## (101)-oriented alpha-cristobalite SiO2 with 4.9 Q3 Si-OH surface sites per nm², band of the bend of OH bonded to Si (one mode per cell) at the reacting site after the step O-H* + Ir(EtCp)(cod) → O-Ir(cod)* + EtCpH (cod = 1,5-cyclooctadiene), computational cell 1.6 nm² in area
rev-vdW-DF2 results
remark: not checked against measurements; the product may have lower forms
infrared band strength per cell for out-of-plane polarisation: 27 km/mol

## wurtzite AlN (P63mc, hexagonal), Hf_{Al}-Be_{Al} associate, -1 charge state, S = 1/2, symmetry close to C1
DD-PBE0 on HSE06 geometries results
combined contribution of all aluminum atoms to the net spin magnetisation: 0.31 electrons
combined contribution of all beryllium atoms to the net spin magnetisation: 0.00 electrons
combined contribution of all hafnium atoms to the net spin magnetisation: 0.39 electrons
combined contribution of all nitrogen atoms to the net spin magnetisation: 0.29 electrons

## bare β-Si3N4 (0001) surface, F atom (bonded to Si; the lower in binding energy of 2 such) of intact adsorbed SiF4, at a coverage of 0.67/nm²
r2SCAN+rVV10 results
remark: the surface is metastable, as it has a lower form; partly dissociated, with a bond stretched by over 18%; at best metastable, as a reacted form is lower
F–Si bond length: 1.56 angstrom
vertical distance above the highest heavy atom of the adsorbate-free surface: 2.6 angstrom

## m-HfO2, Ba_{Hf}-Ba_{Hf} associate, charge -1, spin 1/2, about C1 symmetry, nucleus: Hf with 7 O at 2.03 to 2.23 Å, 6.57 Å from the atom with the most spin
HSE06 hybrid DFT results
remark: this charge is never the stable one
net unpaired spin inside the atomic Voronoi polyhedron: 0.000 electrons

## non-crystalline In-Ga oxide of metal composition In:Ga = 2:1, Ga atom (bonded to 4 O at 1.79 to 1.92 Å), quenched, defect-free, sample ID 5
HSE06 on r2SCAN geometries results
remark: such values missed their lab check; a learned potential made the glass
gallium-71 quadrupolar coupling C_Q: -15.7 MHz

## N2H4* dissociation to 2 NH2* on Ru(10-15) pre-covered with 8.9 O atoms/nm², simulation cell of 1.35 nm² in the surface plane
harmonic transition-state theory on RPBE//rev-vdW-DF2 results
remark: the layer rearranges into a higher form than its reference, and a lower one may exist; the search may have missed a lower arrangement of the layer; any barrier to entering the layer is left out
log10 of the probability of reaction per impinging gas molecule at 300 °C, provided the layer does not block it: -0.1

## amorphous phase of Si4O5N2, one Xe atom, at one cell's bottleneck, in a ring of 8 Si, 1 N and 7 O atoms, centred 1.84 Å from the nearest atom of the undisturbed glass, closest contact Xe to O 2.61 Å
r2SCAN+rVV10 results
remark: a learned potential made the glass
jump distance: 6.4 angstrom
max net atomic shift over the hop (glass atoms only): 0.5 angstrom
single-hop migration barrier from the shallower site (coarser settings): 1.46 eV
migration energy E_m for that individual jump from its deeper side, computed with coarser settings: 3.33 eV

## monoclinic ZrO2, N_{O}-Mg_{Zr} associate, charge +3, at a 3-fold site of O, C1 symmetry, local vibrational mode: the 3rd highest of 3
HSE06 at r2SCAN's lattice results
remark: its lab check passed, but had no case like this
harmonic vibrational frequency: 887 cm-1

## (0001) surface of GaN with an F : top-Ga ratio of 3 : 4, loaded with 7.6 HF/nm², removal of one surface atom as GaF3(g), periodic surface cell, 1.05 nm² in area
RPBE//r2SCAN+rVV10 results
remark: not checked against measurements; a rebuilt layer, which a real surface needn't reach; an upper bound; the polar slab has an unscreened field
lowest removal energy found among the sites, with any ligands supplied by the surface: 0.86 eV

## non-crystalline Ga-Zn oxide of metal composition Ga:Zn = 1:1, O atom (bonded to 3 Ga; 3.35 Å from the defect) at an O vacancy holding one H (charge +1; as H on metal; the missing O was bonded to 2 Ga and 1 Zn; nearest metals Ga at 1.8 Å, Ga at 2.7 Å, Zn at 3.0 Å, Zn at 3.5 Å and Ga at 3.6 Å)
HSE06 on r2SCAN geometries results
remark: such values missed their lab check; a learned potential made the glass
NQCC C_Q for ¹⁷O: 5.98 MHz

## non-crystalline Ga-Zn oxide of metal composition Ga:Zn = 1:5, Ga atom (with a share of the trapped electrons; neighbours O at 1.89, 1.90 and 1.91 Å; nearest metal Zn at 2.59 Å; 1.6 Å from the defect) at an O vacancy with one H 2.5 Å away (charge -1; as H on metal; the missing O was bonded to 1 Ga and 3 Zn; the metals nearest to the vacant site are Ga at 1.6 Å, Zn at 1.6 Å, Zn at 1.7 Å, Zn at 2.5 Å and Ga at 3.2 Å)
HSE06 ΔSCF on r2SCAN geometries results
remark: not checked against measurements; a learned potential made the glass; metals trap two of the electrons, and in HSE06 such forms are almost never as stable as charge +1; without the cell's charged background, about 0.2 eV higher per unit of positive charge
ΔBE(Ga 2p) relative to the Ga mean in the defect-free film: -0.16 eV

## bare monoclinic ZrO2(-111), reaction Zr(CH3COO)3* + CH3COOH(g) → Zr(CH3COO)4* + H* (on O) at a top Zr atom (originally bonded to 6 O), 1.33 nm² cell
ωB97M-V//r2SCAN+rVV10 results
remark: not checked against measurements; a state may be metastable
reaction energy of the ligand's uptake: -0.57 eV

## fifth intermediate in the aqueous oxidation of the Si-Si bond of SiF3-SiF3 (a cluster model of silicon) by H2O2, 3 further explicit waters, etchant at 1 mol/L, multistep oxidation; at this point: adduct
B3LYP-D4/C-PCM results
interatomic distance r(Si-Si) for the bond to the departing group: 2.376 angstrom

## amorphous InGaZnO4 (cooled at 270 K/ps), O atom (neighbours Ga at 1.82 Å (which has 4 O), Ga at 1.88 Å (4 O), In at 2.28 Å (6 O); 2.59 Å from the defect) at an O vacancy (charge 0; the missing O was bonded to 2 In and 1 Ga; nearest metals In at 1.7 Å, In at 2.1 Å, Ga at 2.4 Å, Ga at 3.1 Å and Ga at 3.4 Å)
LAK with a full core hole on r2SCAN geometries results
remark: such values missed their lab check; a learned potential made the glass; the structure isn't a minimum in HSE06
O K-edge absorption onset shift relative to the same atom without the defect: -0.26 eV
defect-induced shift of the same atom's O K-edge absorption centroid: -0.23 eV

## conversion of adsorbed Al(CH3)3 and adsorbed RuF5 into adsorbed Al(CH3)3F and adsorbed RuF4 on Al/Ru-terminated RuAl(110)
rev-vdW-DF2 results
remark: this method missed its lab check; only an estimate, as no saddle converged
activation barrier with respect to the separately adsorbed reactants: 0.81 eV

## cubic Y2O3, Al_{Y}-Al_{Y} associate, charge -1, spin 1/2, on the Y site with 6 O at a mean 2.28 Å and the Y site with 6 O at a mean 2.28 Å, about C1 symmetry, nucleus: O with 1 Al at 1.86 Å and 3 Y at 2.37 to 2.40 Å, 2.4 Å from the atom with the most spin
DD-PBE0 on HSE06 geometries results
isotropic ¹⁷O hyperfine constant A_iso: -19.7 MHz
¹⁷O dipolar hyperfine coupling T (A∥ = a_iso + 2T): -2.30 MHz
eQV_zz/h at the ¹⁷O nucleus: -2.10 MHz
net unpaired spin inside the atomic Voronoi polyhedron: 0.049 electrons